Within LAK on r2SCAN geometries, a Zn atom (with a share of the trapped electrons; neighbours O at 1.94, 2.02 and 2.11 Å; nearest metal Ga at 2.58 Å; 1.56 Å from the defect) at an O vacancy holding one H (charge -1; as H on metal; the missing O was bonded to 1 In and 2 Ga; nearest metals Ga at 1.5 Å, Zn at 1.6 Å, Zn at 2.3 Å, Ga at 2.5 Å and Ga at 3.0 Å) in InGaZnO₄ with an amorphous structure (remark: such values missed their lab check; a learned potential made the glass; metals trap two of the electrons, and in HSE06 such forms are almost never as stable as charge +1) is found to have a ⁶⁷Zn quadrupole coupling C_Q (eQV_zz/h) of -15.9 MHz and an EFG asymmetry parameter η of 0.82.